Relaxed structures from a DFT study of a Si vacancy near the interface of Al2O3 on 4H-SiC(0001)

They can include metastable forms and reference structures, such as a clean host or a free molecule. Learned potentials proposed many of the starting structures, and made any amorphous part.

A periodic cell (Al50C75H4O81Si74, charge +2), relaxed in r2SCAN:
284
Lattice="11.0974 0 0 -0.4268 11.0892 0 0.2194 0.2714 24.2736" pbc="T T T"
C 8.173 0.804 0.119
C 10.319 3.085 0.228
C 7.302 3.754 0.223
C 4.273 4.455 0.198
C 6.475 6.665 0.23
C 0.433 8.204 0.222
C 5.58 9.64 0.177
C 0.055 0.095 0.294
C 5.166 1.536 0.326
C 3.42 7.528 0.3
C 8.675 8.92 0.265
C 2.581 10.489 0.284
C 2.21 2.348 0.385
C 1.28 5.24 0.389
C 9.436 5.98 0.454
Si 6.481 0.283 0.788
Si 8.599 2.528 0.786
Si 4.733 6.207 0.75
Si 6.886 8.413 0.764
Si 8.997 10.693 0.845
Si 0.453 1.847 0.879
Si 5.6 3.288 0.854
Si 7.705 5.449 0.919
Si 1.698 7.013 0.881
Si 3.919 9.225 0.887
Si 0.868 9.897 0.879
Si 3.483 1.084 0.98
Si 2.629 4.069 1.014
Si 9.907 7.699 0.99
Si 10.691 4.741 1.056
C 6.466 0.32 2.719
C 8.592 2.533 2.729
C 4.738 6.268 2.742
C 6.915 8.464 2.718
C 3.465 1.066 2.828
C 0.492 1.812 2.783
C 5.586 3.296 2.779
C 7.691 5.476 2.833
C 1.765 6.956 2.817
C 3.889 9.23 2.787
C 0.916 9.922 2.78
C 9.028 10.68 2.753
C 2.62 4.044 2.876
C 10.703 4.745 2.894
C 9.877 7.704 2.853
Si 5.198 8.001 3.262
Si 1.75 0.559 3.414
Si 9.867 1.317 3.389
Si 6.887 2.053 3.36
Si 3.9 2.788 3.439
Si 8.977 4.243 3.439
Si 5.961 5.026 3.433
Si 8.154 7.207 3.404
Si 2.185 8.689 3.407
Si 10.297 9.442 3.411
Si 7.322 10.199 3.359
Si 4.346 10.94 3.4
Si 0.903 3.521 3.462
Si 3.089 5.762 3.459
Si 0.061 6.474 3.467
C 1.754 0.543 5.306
C 9.864 1.315 5.294
C 6.871 2.068 5.274
C 3.885 2.756 5.326
C 0.905 3.525 5.34
C 8.953 4.269 5.325
C 0.087 6.463 5.342
C 8.106 7.219 5.293
C 2.239 8.66 5.299
C 10.303 9.431 5.301
C 7.306 10.198 5.26
C 4.341 10.921 5.286
C 5.811 5.119 5.405
C 3.261 5.746 5.421
Si 6.46 0.336 5.919
Si 3.452 1.031 5.936
Si 0.476 1.78 5.945
Si 8.573 2.535 5.938
Si 9.87 7.709 5.933
Si 6.89 8.503 5.903
Si 3.913 9.226 5.916
Si 0.915 9.908 5.936
Si 9.025 10.674 5.921
Si 5.571 3.241 5.954
Si 2.615 3.962 5.974
Si 10.696 4.747 5.958
Si 7.663 5.506 5.96
Si 1.811 6.947 5.98
C 4.629 5.791 6.098
C 4.723 6.151 7.573
C 6.444 0.289 7.793
C 3.462 1.022 7.809
C 0.472 1.761 7.822
C 8.566 2.51 7.819
C 5.605 3.245 7.816
C 2.601 3.974 7.835
C 10.705 4.723 7.83
C 7.731 5.47 7.811
C 1.741 6.93 7.833
C 9.852 7.693 7.797
C 6.832 8.419 7.765
C 3.908 9.14 7.783
C 0.907 9.885 7.808
C 8.998 10.648 7.796
Si 8.138 0.781 8.448
Si 5.171 1.513 8.443
Si 4.306 4.429 8.445
Si 6.438 6.673 8.388
Si 3.452 7.408 8.393
Si 8.571 8.92 8.427
Si 2.602 10.392 8.449
Si 10.717 11.116 8.442
Si 2.178 2.243 8.468
Si 10.276 2.988 8.453
Si 7.31 3.759 8.473
Si 1.31 5.202 8.475
Si 9.433 5.975 8.454
Si 0.46 8.165 8.457
Si 5.592 9.658 8.455
C 8.112 0.771 10.334
C 5.169 1.536 10.3
C 10.264 2.971 10.327
C 4.319 4.481 10.319
C 9.441 5.989 10.313
C 6.43 6.692 10.274
C 3.459 7.414 10.292
C 0.471 8.144 10.338
C 8.556 8.922 10.296
C 5.576 9.646 10.338
C 2.607 10.398 10.341
C 10.721 11.098 10.318
C 2.193 2.257 10.364
C 7.311 3.784 10.373
C 1.314 5.185 10.366
Si 0.466 1.742 10.918
Si 8.546 2.491 10.915
Si 5.615 3.25 10.935
Si 4.754 6.21 10.929
Si 3.876 9.14 10.938
Si 8.986 10.642 10.913
Si 6.4 0.278 10.982
Si 3.485 1.04 10.969
Si 2.611 3.986 10.957
Si 10.67 4.715 10.955
Si 7.76 5.539 11.02
Si 1.747 6.903 10.953
Si 9.842 7.707 10.963
Si 6.854 8.409 10.967
Si 0.901 9.86 10.954
H 0.502 1.694 12.389
H 4.736 6.196 12.416
O 10.549 4.671 12.534
O 9.063 10.724 12.541
O 6.174 0.306 12.602
O 3.63 1.117 12.637
O 8.425 2.433 12.567
O 5.589 3.179 12.597
O 2.774 4.002 12.626
O 7.936 5.74 12.637
O 1.85 6.865 12.607
O 9.728 7.894 12.607
O 6.881 8.281 12.562
O 3.761 9.218 12.584
O 0.892 9.661 12.589
Al 8.078 7.434 13.55
Al 4.255 10.781 13.474
Al 3.987 2.87 13.587
Al 9.372 4.08 13.697
Al 1.995 8.465 13.682
Al 10.166 9.418 13.702
Al 9.567 1.029 13.762
Al 6.9 2.368 13.774
Al 2.56 5.412 13.943
O 10.341 2.603 14.133
O 10.507 11.113 14.387
O 7.96 1.025 14.605
O 5.15 1.943 14.641
O 7.742 3.777 14.585
O 8.674 8.919 14.604
O 2.717 10.128 14.579
O 3.931 4.383 14.729
O 2.871 7.076 14.722
O 2.068 1.713 14.842
O 0.457 8.718 14.766
Al 1.121 11.084 14.861
O 1.261 4.559 14.953
Al 0.719 2.812 15.059
O 9.764 5.223 15.061
O 5.163 10.433 15.117
O 7.616 6.822 15.231
Al 7.932 5.142 15.736
Al 6.685 11.168 15.774
Al 0.139 5.5 15.983
Al 3.833 9.609 16.06
Al 8.147 8.384 16.217
Al 4.747 1.389 16.257
Al 4.447 4.402 16.418
Al 2.847 7.164 16.486
O 10.975 2.39 16.631
O 0.986 6.887 16.644
Al 0.38 8.614 16.597
O 0.604 10.692 16.596
O 6.242 4.383 16.747
O 4.537 8.003 16.815
O 2.314 8.886 16.834
O 6.406 1.374 16.895
O 7.369 10.012 16.901
O 3.48 11.12 17.009
O 4.057 2.785 17.138
O 9.709 8.465 17.139
O 8.88 5.063 17.325
O 3.261 5.539 17.263
Al 0.246 0.945 17.562
O 0.345 4.705 17.634
Al 6.86 2.947 17.685
Al 10.041 3.571 17.748
O 7.3 7.444 17.713
Al 1.931 10.447 17.845
O 8.539 2.613 18.074
Al 5.636 7.783 18.193
O 1.856 1.102 18.376
Al 1.876 5.185 18.404
Al 8.651 6.479 18.363
O 9.671 11.219 18.545
Al 3.279 2.133 18.583
O 0.583 9.083 18.613
Al 7.121 10.318 18.681
O 5.547 9.482 18.89
Al 9.899 9.088 18.96
O 10.636 2.622 19.235
O 2.38 3.573 19.205
O 2.711 9.988 19.336
Al 9.16 1.463 19.396
O 6.176 3.463 19.352
O 9.827 7.253 19.422
O 4.6 1.199 19.48
O 5.366 6.462 19.508
O 7.37 0.818 19.564
O 8.191 9.311 19.612
O 1.695 6.448 19.679
Al 4.313 10.482 19.662
O 8.142 5.518 19.779
Al 1.781 8.432 19.829
Al 6.482 5.117 19.937
Al 1.014 2.852 20.113
Al 5.936 2.049 20.444
O 3.365 8.127 20.635
Al 9.44 6.302 20.923
O 1.529 1.382 21.045
Al 4.433 6.891 21.034
O 10.209 9.701 20.97
O 9.631 1.163 21.202
O 0.688 4.193 21.197
Al 1.514 5.828 21.423
Al 8.518 9.194 21.402
O 4.511 10.338 21.432
Al 11.173 0.266 21.486
O 1.368 9.129 21.523
O 4.438 2.574 21.613
O 3.429 5.485 21.613
O 11.032 6.857 21.742
O 8.287 7.408 21.725
O 7.213 2.349 21.798
O 6.442 5.151 21.787
O 5.718 7.882 21.865
O 9.253 4.705 22.034
Al 3.028 9.345 22.037
O 7.274 10.365 21.977
Al 2.997 1.463 22.121
Al 8.269 0.952 22.367
Al 7.661 3.967 22.517
Al -0.005 8.541 22.514
Al 5.752 9.609 22.471
Al 3.952 4.082 22.614
Al 6.884 6.79 22.562
Al 10.85 4.214 22.733
O 2.771 10.983 23.045
O 0.404 0.368 23.146
O 9.369 9.159 23.132
O 2.62 2.837 23.189
O 1.23 5.271 23.236
O 3.512 8.081 23.158
H 5.36 1.818 23.505
H 9.684 6.286 23.637

A periodic cell (Al50C75H4O81Si74, charge +4), relaxed in r2SCAN:
284
Lattice="11.0974 0 0 -0.4268 11.0892 0 0.2194 0.2714 24.2736" pbc="T T T"
C 8.184 0.774 0.113
C 10.329 3.06 0.21
C 7.317 3.724 0.198
C 4.284 4.431 0.182
C 6.478 6.637 0.224
C 0.419 8.183 0.213
C 5.573 9.612 0.188
C 0.055 0.089 0.253
C 5.179 1.504 0.313
C 3.413 7.517 0.3
C 8.66 8.888 0.274
C 2.562 10.488 0.272
C 2.222 2.341 0.371
C 1.28 5.216 0.357
C 9.452 5.954 0.43
Si 6.493 0.239 0.801
Si 8.615 2.492 0.775
Si 5.623 3.254 0.823
Si 4.755 6.162 0.767
Si 6.87 8.37 0.812
Si 0.471 1.835 0.886
Si 7.726 5.417 0.885
Si 1.701 6.994 0.887
Si 3.933 9.19 0.939
Si 0.873 9.848 0.894
Si 8.987 10.643 0.864
Si 3.503 1.065 0.992
Si 2.658 4.057 1.018
Si 10.702 4.709 1.046
Si 9.904 7.666 0.993
C 6.468 0.274 2.721
C 8.607 2.5 2.711
C 4.759 6.188 2.746
C 3.477 1.049 2.833
C 0.498 1.799 2.778
C 5.612 3.237 2.754
C 7.742 5.444 2.799
C 1.761 6.952 2.803
C 9.873 7.685 2.849
C 6.875 8.407 2.754
C 3.888 9.178 2.814
C 0.903 9.917 2.774
C 9.017 10.649 2.757
C 2.631 4.043 2.88
C 10.724 4.726 2.878
Si 6.046 4.944 3.334
Si 1.755 0.553 3.419
Si 9.874 1.286 3.39
Si 6.912 1.993 3.35
Si 3.915 2.781 3.434
Si 9.015 4.201 3.419
Si 8.151 7.184 3.407
Si 5.154 7.891 3.415
Si 2.173 8.688 3.424
Si 10.287 9.422 3.421
Si 7.304 10.135 3.383
Si 4.348 10.896 3.419
Si 0.919 3.509 3.466
Si 3.086 5.779 3.466
Si 0.059 6.459 3.461
C 1.762 0.566 5.304
C 9.878 1.286 5.289
C 6.907 2.009 5.254
C 3.935 2.815 5.31
C 0.949 3.539 5.337
C 9.02 4.213 5.301
C 0.064 6.461 5.334
C 8.111 7.167 5.293
C 2.16 8.703 5.311
C 10.278 9.426 5.303
C 7.272 10.115 5.278
C 4.327 10.892 5.301
C 3.237 5.854 5.416
C 5.062 7.746 5.393
Si 6.456 0.287 5.922
Si 3.47 1.054 5.935
Si 0.49 1.795 5.946
Si 8.598 2.496 5.933
Si 5.66 3.231 5.901
Si 7.78 5.441 5.923
Si 9.855 7.702 5.937
Si 0.882 9.937 5.944
Si 8.994 10.647 5.926
Si 2.662 4.051 5.976
Si 10.733 4.739 5.957
Si 1.737 7.011 5.979
Si 6.832 8.392 5.954
Si 3.841 9.196 5.959
C 4.419 6.542 6.09
C 4.69 6.285 7.564
C 6.435 0.322 7.792
C 3.454 1.071 7.802
C 0.472 1.795 7.819
C 8.563 2.531 7.81
C 5.61 3.324 7.764
C 2.592 4.022 7.827
C 10.697 4.75 7.824
C 7.688 5.492 7.771
C 1.729 6.973 7.835
C 9.84 7.72 7.798
C 6.856 8.467 7.805
C 3.864 9.209 7.822
C 0.89 9.925 7.817
C 8.992 10.674 7.801
Si 5.162 1.566 8.417
Si 4.295 4.54 8.379
Si 9.42 6.006 8.441
Si 6.414 6.75 8.384
Si 8.562 8.955 8.448
Si 10.706 11.156 8.45
Si 8.13 0.807 8.451
Si 2.177 2.295 8.46
Si 10.271 3.015 8.452
Si 7.304 3.789 8.462
Si 1.302 5.243 8.477
Si 3.409 7.508 8.454
Si 0.442 8.206 8.469
Si 5.578 9.696 8.464
Si 2.584 10.448 8.47
C 8.107 0.805 10.332
C 5.165 1.584 10.279
C 10.259 3.003 10.322
C 4.317 4.531 10.276
C 9.424 6.021 10.3
C 6.42 6.727 10.266
C 3.442 7.46 10.328
C 0.46 8.183 10.345
C 8.554 8.96 10.312
C 5.567 9.685 10.345
C 10.716 11.139 10.325
C 2.191 2.303 10.353
C 7.306 3.82 10.354
C 1.303 5.225 10.365
C 2.594 10.447 10.357
Si 0.472 1.781 10.925
Si 8.545 2.523 10.919
Si 5.608 3.295 10.921
Si 2.618 4.028 10.945
Si 4.75 6.239 10.935
Si 8.988 10.674 10.931
Si 6.399 0.317 10.985
Si 3.481 1.084 10.97
Si 10.663 4.742 10.954
Si 7.751 5.569 11.02
Si 1.731 6.936 10.976
Si 9.838 7.736 10.977
Si 6.853 8.443 10.98
Si 3.871 9.186 10.963
Si 0.895 9.896 10.976
H 0.517 1.739 12.394
H 4.741 6.212 12.419
O 10.518 4.703 12.529
O 6.17 0.364 12.601
O 3.629 1.164 12.632
O 8.418 2.472 12.563
O 5.585 3.219 12.579
O 2.785 4.043 12.611
O 7.909 5.781 12.627
O 1.828 6.892 12.622
O 9.72 7.909 12.615
O 6.865 8.31 12.57
O 3.77 9.267 12.599
O 0.883 9.683 12.605
O 9.059 10.753 12.552
Al 4.25 10.83 13.489
Al 3.998 2.908 13.579
Al 8.063 7.455 13.559
Al 9.371 4.077 13.709
Al 1.984 8.479 13.706
Al 10.165 9.424 13.724
Al 9.575 1.033 13.789
Al 6.896 2.378 13.765
Al 2.559 5.428 13.952
O 10.35 2.61 14.128
O 10.507 11.115 14.407
O 7.962 1.039 14.605
O 5.153 1.96 14.626
O 7.737 3.788 14.58
O 8.662 8.936 14.608
O 2.709 10.145 14.592
O 3.933 4.4 14.725
O 2.871 7.092 14.725
O 0.45 8.713 14.776
O 2.069 1.722 14.855
O 1.26 4.568 14.949
Al 1.122 11.101 14.879
Al 0.723 2.821 15.069
O 9.76 5.228 15.063
O 5.152 10.475 15.13
O 7.613 6.832 15.234
Al 7.926 5.148 15.735
Al 6.695 11.179 15.78
Al 0.136 5.506 15.982
Al 3.829 9.622 16.068
Al 4.754 1.382 16.241
Al 8.143 8.387 16.22
Al 4.454 4.406 16.413
Al 2.854 7.169 16.489
O 10.969 2.382 16.632
Al 0.385 8.61 16.603
O 0.606 10.693 16.609
O 6.248 4.394 16.745
O 0.992 6.885 16.654
O 4.541 8.017 16.811
O 2.314 8.889 16.845
O 6.41 1.38 16.894
O 7.365 10.014 16.908
O 3.477 11.131 17.028
O 4.068 2.783 17.124
O 9.709 8.462 17.137
O 8.875 5.051 17.325
O 3.271 5.542 17.259
Al 0.245 0.941 17.567
O 0.343 4.697 17.628
Al 6.869 2.952 17.669
Al 10.038 3.565 17.746
O 7.306 7.445 17.717
Al 1.93 10.446 17.857
O 8.54 2.6 18.078
Al 5.64 7.781 18.181
O 1.851 1.106 18.399
Al 1.881 5.175 18.383
Al 8.652 6.468 18.357
Al 3.293 2.124 18.561
O 0.577 9.079 18.623
O 9.683 11.207 18.566
Al 7.116 10.31 18.685
Al 9.891 9.073 18.939
O 5.548 9.469 18.911
O 10.635 2.614 19.242
O 2.396 3.567 19.193
O 6.181 3.448 19.343
O 2.708 9.971 19.349
Al 9.165 1.456 19.395
O 9.826 7.245 19.422
O 4.601 1.186 19.488
O 5.369 6.449 19.492
O 7.372 0.808 19.58
O 8.196 9.309 19.615
O 1.697 6.435 19.666
Al 4.309 10.473 19.666
O 8.144 5.507 19.778
Al 1.776 8.414 19.821
Al 6.484 5.102 19.916
Al 1.036 2.823 20.085
Al 5.962 2.023 20.417
O 3.35 8.097 20.651
Al 9.439 6.283 20.91
Al 4.438 6.866 21.002
O 10.205 9.664 21.012
O 1.537 1.358 21.056
O 9.642 1.136 21.213
O 0.718 4.16 21.192
Al 1.528 5.803 21.39
Al 8.501 9.172 21.395
Al 11.185 0.239 21.46
O 1.363 9.119 21.531
O 4.486 10.324 21.451
O 4.451 2.553 21.62
O 3.436 5.468 21.606
O 11.038 6.823 21.745
O 8.29 7.386 21.728
O 7.219 2.326 21.796
O 6.44 5.129 21.779
O 5.706 7.859 21.864
O 9.262 4.681 22.021
Al 3.025 9.309 22.028
O 7.259 10.34 21.983
Al 3.021 1.447 22.101
Al 8.264 0.924 22.349
Al 7.669 3.945 22.484
Al 6.878 6.769 22.546
Al -0.03 8.521 22.483
Al 5.738 9.582 22.474
Al 3.972 4.065 22.59
Al 10.857 4.185 22.702
O 0.398 0.361 23.15
O 2.745 10.962 23.072
O 2.631 2.815 23.196
O 1.246 5.246 23.232
O 3.522 8.072 23.179
O 9.342 9.137 23.152
H 5.371 1.774 23.492
H 9.717 6.271 23.614

A periodic cell (Al50C75H4O81Si74, net moment 2 μB), relaxed in r2SCAN:
284
Lattice="11.0974 0 0 -0.4268 11.0892 0 0.2194 0.2714 24.2736" pbc="T T T"
C 8.153 0.79 0.127
C 10.3 3.068 0.22
C 7.287 3.744 0.226
C 4.253 4.437 0.189
C 6.458 6.653 0.229
C 0.405 8.212 0.184
C 5.561 9.625 0.193
C 0.035 0.082 0.299
C 5.153 1.523 0.341
C 3.404 7.512 0.283
C 8.645 8.908 0.268
C 2.57 10.474 0.308
C 2.19 2.334 0.392
C 1.26 5.231 0.367
C 9.425 5.973 0.432
Si 6.461 0.263 0.816
Si 8.579 2.513 0.797
Si 4.712 6.188 0.768
Si 1.666 7.017 0.836
Si 6.861 8.394 0.81
Si 0.434 1.832 0.888
Si 5.582 3.28 0.87
Si 7.696 5.446 0.921
Si 3.907 9.196 0.927
Si 0.852 9.889 0.887
Si 8.976 10.674 0.86
Si 3.47 1.074 1.003
Si 2.607 4.062 1.014
Si 10.673 4.731 1.045
Si 9.888 7.695 0.98
C 6.448 0.296 2.737
C 8.572 2.514 2.731
C 4.702 6.226 2.702
C 1.694 6.978 2.726
C 6.876 8.426 2.74
C 3.457 1.063 2.849
C 0.468 1.792 2.783
C 5.575 3.293 2.789
C 7.691 5.471 2.813
C 9.858 7.7 2.835
C 3.885 9.181 2.811
C 0.903 9.914 2.782
C 9.002 10.656 2.76
C 2.579 4.034 2.869
C 10.682 4.728 2.874
Si 1.739 0.547 3.423
Si 9.844 1.292 3.398
Si 6.862 2.035 3.378
Si 8.961 4.228 3.435
Si 5.963 5.039 3.442
Si 2.994 5.807 3.387
Si 0.029 6.464 3.441
Si 8.146 7.202 3.417
Si 5.168 7.896 3.415
Si 2.171 8.666 3.413
Si 10.286 9.429 3.418
Si 7.293 10.154 3.386
Si 4.327 10.899 3.426
Si 3.881 2.81 3.457
Si 0.874 3.501 3.463
C 1.756 0.518 5.311
C 9.845 1.283 5.299
C 6.838 2.065 5.285
C 3.853 2.846 5.337
C 0.859 3.477 5.334
C 8.965 4.234 5.32
C 0.052 6.423 5.314
C 8.178 7.208 5.308
C 2.209 8.57 5.302
C 10.304 9.418 5.305
C 7.291 10.155 5.286
C 4.317 10.869 5.31
C 5.918 5.16 5.386
C 5.195 7.761 5.377
Si 6.441 0.309 5.92
Si 3.454 1.05 5.934
Si 0.465 1.748 5.943
Si 8.555 2.513 5.933
Si 5.567 3.341 5.941
Si 10.682 4.715 5.944
Si 7.719 5.503 5.943
Si 1.808 6.758 5.898
Si 9.889 7.69 5.929
Si 6.895 8.422 5.94
Si 3.907 9.096 5.937
Si 0.927 9.856 5.931
Si 9.007 10.644 5.922
Si 2.513 4.07 5.989
C 5.133 6.34 6.075
C 4.822 6.237 7.624
C 6.454 0.295 7.803
C 3.474 1.037 7.811
C 0.49 1.762 7.824
C 8.578 2.51 7.82
C 5.621 3.268 7.813
C 10.725 4.721 7.828
C 7.759 5.484 7.816
C 1.794 6.907 7.8
C 9.891 7.692 7.804
C 6.901 8.438 7.818
C 3.906 9.166 7.817
C 0.929 9.884 7.811
C 9.021 10.65 7.806
C 2.619 3.989 7.852
Si 8.151 0.781 8.442
Si 5.185 1.538 8.427
Si 10.292 2.989 8.444
Si 4.35 4.517 8.386
Si 6.49 6.71 8.445
Si 3.506 7.424 8.389
Si 0.509 8.152 8.432
Si 8.605 8.924 8.445
Si 2.627 10.4 8.448
Si 10.739 11.116 8.435
Si 2.204 2.26 8.456
Si 7.325 3.775 8.459
Si 1.339 5.209 8.472
Si 9.46 5.977 8.452
Si 5.615 9.657 8.459
C 8.133 0.774 10.338
C 5.189 1.55 10.298
C 10.284 2.978 10.327
C 4.346 4.504 10.297
C 9.474 5.994 10.322
C 6.481 6.699 10.335
C 3.486 7.422 10.306
C 0.508 8.149 10.333
C 8.595 8.93 10.321
C 10.744 11.106 10.319
C 2.213 2.27 10.365
C 7.338 3.793 10.371
C 1.337 5.196 10.368
C 5.602 9.65 10.363
C 2.627 10.414 10.353
Si 0.489 1.752 10.911
Si 8.566 2.496 10.902
Si 5.633 3.271 10.909
Si 2.645 4.002 10.933
Si 4.782 6.217 10.936
Si 1.779 6.909 10.948
Si 3.895 9.149 10.94
Si 0.925 9.87 10.945
Si 9.012 10.649 10.911
Si 6.417 0.29 10.98
Si 3.503 1.057 10.962
Si 10.704 4.72 10.952
Si 7.801 5.536 11.035
Si 9.88 7.714 10.963
Si 6.891 8.418 10.995
H 0.514 1.701 12.386
H 4.74 6.191 12.428
O 10.598 4.668 12.536
O 9.082 10.733 12.546
O 6.189 0.336 12.611
O 3.647 1.144 12.641
O 8.439 2.439 12.564
O 5.615 3.201 12.584
O 2.803 4.021 12.615
O 1.866 6.871 12.614
O 9.765 7.893 12.618
O 6.924 8.28 12.594
O 3.764 9.234 12.597
O 0.899 9.674 12.591
O 8.017 5.698 12.669
Al 4.257 10.808 13.466
Al 4.03 2.911 13.556
Al 8.128 7.428 13.559
Al 9.362 4.12 13.663
Al 2.018 8.485 13.667
Al 10.176 9.439 13.689
Al 9.572 1.053 13.751
Al 6.911 2.37 13.755
Al 2.565 5.431 13.919
O 10.331 2.63 14.136
O 10.497 11.13 14.402
O 7.968 1.032 14.607
O 5.159 1.972 14.638
O 7.744 3.777 14.591
O 8.706 8.913 14.615
O 2.725 10.142 14.588
O 3.943 4.405 14.725
O 2.878 7.092 14.726
O 0.478 8.762 14.772
O 2.047 1.695 14.876
Al 1.108 11.069 14.868
O 1.273 4.563 14.951
Al 0.713 2.814 15.053
O 9.767 5.243 15.052
O 5.159 10.463 15.128
O 7.623 6.827 15.238
Al 7.942 5.143 15.73
Al 6.688 11.186 15.778
Al 0.145 5.503 15.973
Al 3.829 9.622 16.062
Al 4.742 1.395 16.242
Al 8.149 8.389 16.219
Al 4.445 4.409 16.414
Al 2.842 7.173 16.485
O 10.962 2.397 16.63
O 0.978 6.899 16.631
Al 0.375 8.627 16.599
O 0.591 10.689 16.613
O 6.235 4.391 16.757
O 4.535 8.011 16.82
O 2.314 8.894 16.846
O 6.4 1.386 16.895
O 7.365 10.017 16.899
O 3.472 11.134 17.012
O 4.053 2.789 17.133
O 9.705 8.472 17.148
O 8.883 5.065 17.318
O 3.255 5.545 17.265
Al 0.235 0.953 17.564
O 0.346 4.71 17.63
Al 6.849 2.954 17.695
Al 10.038 3.575 17.747
O 7.29 7.448 17.716
Al 1.925 10.456 17.849
O 8.53 2.628 18.085
Al 5.626 7.784 18.206
O 1.848 1.112 18.377
Al 1.877 5.181 18.41
Al 8.635 6.473 18.362
O 9.659 11.226 18.545
Al 3.281 2.129 18.578
O 0.577 9.077 18.619
Al 7.117 10.318 18.683
O 5.54 9.486 18.89
Al 9.893 9.075 18.972
O 10.634 2.616 19.228
O 2.379 3.569 19.204
O 2.698 10.005 19.341
Al 9.147 1.465 19.4
O 6.156 3.464 19.359
O 9.815 7.241 19.417
O 4.599 1.196 19.477
O 5.353 6.465 19.518
O 7.366 0.818 19.552
O 8.183 9.307 19.612
O 1.689 6.445 19.679
Al 4.307 10.476 19.676
O 8.127 5.507 19.769
Al 1.78 8.432 19.831
Al 6.466 5.12 19.949
Al 1.013 2.841 20.109
Al 5.912 2.054 20.459
O 3.373 8.138 20.613
Al 9.427 6.291 20.925
O 1.514 1.371 21.047
O 10.194 9.698 20.967
Al 4.419 6.899 21.064
O 9.611 1.164 21.204
O 0.665 4.185 21.179
Al 1.493 5.819 21.425
Al 8.496 9.191 21.411
O 4.502 10.339 21.441
Al 11.15 0.266 21.492
O 1.361 9.114 21.513
O 4.415 2.563 21.612
O 3.413 5.478 21.609
O 11.016 6.857 21.731
O 8.272 7.398 21.709
O 7.196 2.345 21.797
O 6.435 5.152 21.789
O 5.723 7.888 21.857
O 9.238 4.693 22.021
Al 3.015 9.345 22.047
O 7.248 10.369 21.967
Al 2.979 1.445 22.138
Al 8.25 0.946 22.385
Al 7.644 3.963 22.531
Al -0.028 8.549 22.511
Al 5.737 9.605 22.499
Al 3.926 4.072 22.627
Al 6.876 6.793 22.576
Al 10.832 4.192 22.73
O 0.379 0.347 23.147
O 3.521 8.061 23.129
O 9.33 9.156 23.123
O 2.757 10.968 23.053
O 2.595 2.822 23.189
O 1.212 5.246 23.213
H 5.35 1.802 23.52
H 9.681 6.285 23.617
